{"compound": "NaCrSe2", "space_group": "R-3m", "system": "(11-20) slab, 7.4 Å thick film", "method": "PET-OMat-S (machine-learned potential)", "γ_surf [J/m²]": 0.6}
{"compound": "Ta2O5", "space_group": "Cmmm", "system": "(110) slab, 14.9 Å thick film", "method": "MACE-MPA-0 (machine-learned potential)", "γ_surf [J/m²]": 0.6}